DFT results

- GeN2O8Sr (#12): r2SCAN+D3(BJ)-ATM mean electronic dielectric constant ε_∞ 3.303, n_∞ (orientational average) 1.817
- CdS4Se2Zn5 (#156), +3.38% shear strain between [11-20] and [1-100]: Stillinger-Weber (force field) wavenumber of the lowest-lying optical phonon at the Brillouin zone centre (negative if imaginary) 40.07 cm-1